Task: estimate the r2SCAN+rVV10 result for SO<sub>2</sub>/Ir(111), clean surface (coverage 0.98 per nm², intact).
Answer: shortest interfacial S-Ir bond, adsorbate S to substrate Ir 2.27 angstrom, shortest interfacial O-Ir bond, adsorbate O to substrate Ir 2.14 angstrom and largest change in S-O bond length on adsorption 0.098 angstrom